With r²SCAN+rVV10, we obtain for a nonpolar o-phase (Pbcn) HfO2 (001) film with 6 layers of metal ions and vacuum on both sides (indices based on a 4.9 × 5.7 × 5.2 Å unit cell, bare surfaces) (remark: the same calculation in HSE06 missed its lab check; the k-mesh can miss a band edge) an ionisation energy from the bulk band edge (mean of both faces) of 7.68 eV.
With HSE06 on r²SCAN+rVV10 geometries, we obtain for an M-phase (P21/c) ZrO2 (001) film with 6 layers of metal ions and vacuum on both sides (uncapped, biaxial strain: -3%) (remark: this method missed its lab check; the k-mesh can miss a band edge) an ionisation energy from the bulk band edge (mean of both faces) of 8.68 eV.
With r²SCAN+rVV10, we obtain for an M-phase (P21/c) Hf0.5Zr0.5O2 (111) film with 5 layers of metal ions and vacuum on both sides (Hf planes alternating with Zr planes, H2O coverage: 1 per 49 Å² cell on each face) (remark: the same calculation in HSE06 missed its lab check; sensitive to the arrangement of H; the k-mesh can miss a band edge) an IP (bulk VBM, higher-vacuum-level side) of 7.10 eV and an IE from the bulk valence band edge (lower-E_vac face) of 7.08 eV.
With one-shot HSE06 on r²SCAN+rVV10 orbitals and geometries, we obtain for a free-standing (110) film of 8 cation layers cut from zinc blende (F-43m) ZnO (indices based on a 4.5 × 4.5 × 4.5 Å unit cell, bare surfaces) (remark: this method missed its lab check; the k-mesh can miss a band edge) an ionisation energy from the bulk band edge (mean of both faces) of 7.28 eV.
Calculations on a free-standing (001) film of 6 cation layers cut from anatase (I41/amd) TiO2 (2×2 cell, with 3 × (O replaced by NH) on each face per 57 Å² cell) with one-shot HSE06 on r²SCAN+rVV10 orbitals and geometries (remark: not checked against measurements; sensitive to the arrangement of H; the k-mesh can miss a band edge) yield an energy from the valence band maximum to the vacuum level (average of both surfaces) of 6.01 eV.